DFT results

VMnFeAl [F4̄3m], double counting: fixed, kelvin: 600 by PBEsol+DMFT at 600 K with a fixed double counting => magnetic-ion character at the poorer band edge in DMFT, set to 0 if gapless or if a wide band determines the gap 0.0 %